Computed values

Compound  Symmetry  System  Theory  Remark  Result  expt.
Sn₂ZnIn₂Mg  Ibam, No. 72  -  DFT-PBEsol  -  N(E) within ~0.4 eV of EF 0.388 states/eV per atom  -
Mo₂CrO₈  P3̄m1, No. 164  -  r²SCAN+SOC  -  N(E) within ~0.4 eV of EF 0.298 states/eV per atom; highest spin moment of any atom 2.022 μB; maximum absolute m_orb over all atomic sites 0.052 μB  -
HfCrCN  I4̄m2, No. 119  -  DFT-r2SCAN  -  N(E) within ~0.4 eV of EF 0.241 states/eV per atom; spin polarisation in the vicinity of the Fermi level 41.88 %; highest spin moment of any atom 2.559 μB  -
Bi₁₀NbTiLa₆  P3̄1m, No. 162  +1% equibiaxial strain in (0001)  DFT-r2SCAN  -  N(E) within ~0.4 eV of EF 0.525 states/eV per atom  -
Hf₂Ca₃Te₇  I4/mmm, No. 139  -  SCAN  -  N(E) within ~0.4 eV of EF 0.195 states/eV per atom  -
HfTaMn2  P4/mmm  -  MGGAC  -  N(E) within ~0.4 eV of EF 0.724 states/eV per atom; spin polarisation in the vicinity of the Fermi level -48.03 %; highest spin moment of any atom 0.415 μB  -
AlGa₂N₂Sb  P6₃mc, No. 186  1.5 GPa  HSE06+D3(BJ)  doubtful  N(E) within ~0.4 eV of EF 0.134 states/eV per atom  -
In₅Au₃Ag₃Cu  P3m1, No. 156  -  DFT-r2SCAN  -  N(E) within ~0.4 eV of EF 0.362 states/eV per atom  -
AgCu₂La₈  C2/m, No. 12  -  DFT-PBEsol  -  N(E) within ~0.4 eV of EF 1.107 states/eV per atom  -
Au₂Cr  I4/mmm, No. 139  -  rev-vdW-DF2  -  N(E) within ~0.4 eV of EF 0.685 states/eV per atom; highest spin moment of any atom 3.345 μB  -
niobium(IV) sulfide  P6₃/mmc, No. 194  -  DFT (LDA)  -  N(E) within ~0.4 eV of EF 0.600 states/eV per atom  -
pyrite-type MnTe2  Pa-3  -  r²SCAN+rVV10  -  N(E) within ~0.4 eV of EF 0.387 states/eV per atom; highest spin moment of any atom 4.403 μB; E − E(R3̄m) 31.46 meV/atom  ordered moment = 5 μB (cubic, for Mn, 4.2 K)
CrW₂Te₄Se₂  P3m1, No. 156  ferromagnetically ordered  r²SCAN+rVV10  -  N(E) within ~0.4 eV of EF 0.367 states/eV per atom; spin polarisation in the vicinity of the Fermi level 38.38 %; highest spin moment of any atom 2.839 μB  -
Sn₄SeS₅Te₂  P1, No. 1  -  optB86b-vdW  -  N(E) within ~0.4 eV of EF 0.159 states/eV per atom  -
Sn₃MoS₇Te  P3m1, No. 156  -  MS2  -  N(E) within ~0.4 eV of EF 0.379 states/eV per atom  -
Ga₂Mn₂S₅  P6₃/mmc, No. 194  -  rev-vdW-DF2  not the ground state  N(E) within ~0.4 eV of EF 0.391 states/eV per atom; spin polarisation in the vicinity of the Fermi level 14.93 %; highest spin moment of any atom 3.760 μB  -
FeMn₅C₂  Pmn2₁, No. 31  6 GPa  AM05  -  N(E) within ~0.4 eV of EF 1.150 states/eV per atom  -
In₈CoLa₂  P4/mmm, No. 123  -  WC  -  N(E) within ~0.4 eV of EF 0.502 states/eV per atom  -
Ru₄Zr₂TiGe₂Si₂  Immm, No. 71  -  optB88-vdW  -  N(E) within ~0.4 eV of EF 0.676 states/eV per atom  -
Nb2IrAl3  P63/mmc  -  rev-vdW-DF2  -  N(E) within ~0.4 eV of EF 0.540 states/eV per atom  -
SnTa₂MoSe₈  P2/m, No. 10  -  r²SCAN+rVV10  -  N(E) within ~0.4 eV of EF 0.259 states/eV per atom  -
Al₇Ni₃Pt₂Co₂  P4/mmm, No. 123  -  DFT-PBEsol  -  N(E) within ~0.4 eV of EF 0.455 states/eV per atom; isotropic shear modulus μ (Hill approximation) 65.93 GPa; E_Hill 177.1 GPa; C11 236.0 GPa; C12 152.8 GPa; C13 174.9 GPa  -
Zn₈Sc₃Hf  P3m1, No. 156  -  DFT-PBEsol  -  N(E) within ~0.4 eV of EF 0.854 states/eV per atom  -
B₁₃O₂  R3̄m, No. 166  -  DFT-r2SCAN  doubtful: the average over energy may be far from the value at the Fermi level itself, and can even change the other way  N(E) within ~0.4 eV of EF 0.173 states/eV per atom  -